| crystal | space group | case | method | remark | result | measured |
|---|---|---|---|---|---|---|
| 1T-NbTe2 | No. 164 | - | LDA | - | electronic density of states near the Fermi level (within about 0.4 eV) 0.607 states/eV per atom | - |
| Zn7Al | No. 187 | substitutional indium on the zinc site (In(Zn)) (site 3 of 3), 1 in 21 | HSE | - | electronic density of states near the Fermi level (within about 0.4 eV) 0.215 states/eV per atom | - |
| IrCo7 | No. 225 | neutral vacant cobalt site (Va(Co)) (next to 10 Co and 2 Ir), 32-atom cell | HISS | doubtful: the cells may be in different spin or electronic states, so their differences needn't come from the stated change | electronic density of states near the Fermi level (within about 0.4 eV) 0.176 states/eV per atom; electron spin polarization in an energy window around E_F -11.16 %; net spin magnetisation per cell 57.77 Bohr magnetons; maximum local spin moment 2.296 Bohr magnetons | - |
| SiC | C2 | Ga substituting for Si (site 2 of 3), 1 in 15 | GFN1-xTB (tight binding) | - | electronic density of states near the Fermi level (within about 0.4 eV) 0.192 states/eV per atom | - |
| Ag3Cd2BiO6 | No. 12 | - | GGA-PBEsol | doubtful: the average over energy may be far from the value at the Fermi level itself, and can even change the other way | electronic density of states near the Fermi level (within about 0.4 eV) 0.246 states/eV per atom | - |
| Mo2C | No. 162 | substitutional niobium on the molybdenum site (Nb(Mo)), 1 in 18 | GGA-PBEsol | - | electronic density of states near the Fermi level (within about 0.4 eV) 0.620 states/eV per atom | - |
| 4Hb-TaSe2 | P63/mmc | Au substituting for Ta (site 1 of 2), 6.25% Au | r2SCAN+rVV10 | doubtful: the cells may differ in a second way, such as a distortion that only some of them made, so their differences needn't come from the stated change | electronic density of states near the Fermi level (within about 0.4 eV) 0.512 states/eV per atom | - |
| UPS | No. 129 | neutral vacant sulfur site (Va(S)), 24-atom cell | PBEsol+D3(BJ)-ATM | - | electronic density of states near the Fermi level (within about 0.4 eV) 1.711 states/eV per atom; electron spin polarization in an energy window around E_F 58.27 %; net spin magnetisation per cell 16.56 Bohr magnetons; maximum local spin moment 1.782 Bohr magnetons | - |
| Ge3Si3C4 | No. 5 | - | r²SCAN | - | electronic density of states near the Fermi level (within about 0.4 eV) 0.121 states/eV per atom | - |
| CoNi6Ge4 | P3m1 | neutral Ge vacancy (next to 8 Ni), 33-atom cell | HISS | - | electronic density of states near the Fermi level (within about 0.4 eV) 0.346 states/eV per atom | - |
| La2BiTe | R-3m | Br substituting for Te, 1 in 7 | MS-PBEl | - | electronic density of states near the Fermi level (within about 0.4 eV) 0.496 states/eV per atom | - |
| CoAgAl2 | Cmme | - | r²SCAN | - | electronic density of states near the Fermi level (within about 0.4 eV) 0.172 states/eV per atom | - |
| Fe2AlSi | No. 123 | substitutional manganese on the iron site (Mn(Fe)), 1 in 16 | r²SCAN | doubtful | electronic density of states near the Fermi level (within about 0.4 eV) 0.620 states/eV per atom; electron spin polarization in an energy window around E_F -4.14 %; net spin magnetisation per cell 3.176 Bohr magnetons; maximum local spin moment 2.727 Bohr magnetons | - |
| V2TiMoS8 | No. 25 | substitutional lead on the vanadium site (Pb(V)) (site 2 of 2), 1 in 4 | r2SCAN+D3(BJ) | - | electronic density of states near the Fermi level (within about 0.4 eV) 0.424 states/eV per atom; electron spin polarization in an energy window around E_F 30.22 %; net spin magnetisation per cell 2.998 Bohr magnetons; maximum local spin moment 1.069 Bohr magnetons | - |
| BaLaSb | No. 139 | substitutional bismuth on the antimony site (Bi(Sb)), 1 in 10 | SCAN+rVV10 | - | electronic density of states near the Fermi level (within about 0.4 eV) 1.047 states/eV per atom | - |
| Mn3B4 | C2/m | - | BEEF-vdW | - | electronic density of states near the Fermi level (within about 0.4 eV) 0.518 states/eV per atom; electron spin polarization in an energy window around E_F 13.07 %; maximum local spin moment 2.086 Bohr magnetons | Mn3B4 (Immm): ordered moment = 0.44 μB (powder, for Mn, Mn at 4(g) site, neutron diffraction) |
| Ta2NbN3 | No. 38 | substitutional oxygen on the nitrogen site (O(N)) (next to 6 Ta), 6.67% O | r²SCAN | - | electronic density of states near the Fermi level (within about 0.4 eV) 0.089 states/eV per atom | - |
| Mn5Si3-type Y5Si3 | - | substitutional calcium on the yttrium site (Ca(Y)) (15-fold site), 10% Ca | LDA | - | electronic density of states near the Fermi level (within about 0.4 eV) 0.661 states/eV per atom | - |
| Ti2NbB4 | No. 71 | neutral vacant niobium site (Va(Nb)), 35-atom cell | r2SCAN+rVV10 | - | electronic density of states near the Fermi level (within about 0.4 eV) 0.367 states/eV per atom | - |
| BaMg2Sn2 | No. 129 | - | BEEF-vdW | - | electronic density of states near the Fermi level (within about 0.4 eV) 0.276 states/eV per atom | - |
| Hf4PdGa | No. 124 | substitutional nickel on the palladium site (Ni(Pd)), 1 in 4 | HSE | - | electronic density of states near the Fermi level (within about 0.4 eV) 0.806 states/eV per atom | - |
| ScRhIn5 | No. 123 | substitutional yttrium on the scandium site (Y(Sc)), 1 in 4 | GGA-PBEsol | - | electronic density of states near the Fermi level (within about 0.4 eV) 0.347 states/eV per atom | - |
| NbW2S3Te3 | No. 8 | neutral vacant sulfur site (Va(S)) (site 2 of 3), 27-atom cell | vdW-DF3-opt2 | - | electronic density of states near the Fermi level (within about 0.4 eV) 0.421 states/eV per atom | - |
| La3YGa4 | No. 123 | - | r2SCAN+SOC | - | electronic density of states near the Fermi level (within about 0.4 eV) 0.546 states/eV per atom | - |